## EtCOOH adsorbed on α-cristobalite SiO2(101) with 2.4 OSiMe3 and 2.4 OH per nm², molecularly adsorbed at 0.61 per nm²
HSE06-D3//r2SCAN+rVV10 results
remark: not checked against measurements; distant slab atoms move, so it may depend on the cell's size; one of several forms of this termination; at best metastable, as a reacted form is lower in r2SCAN+rVV10
adsorption energy, defined as E(adsorbate/surface) − E(surface) − E(free adsorbate): -0.84 eV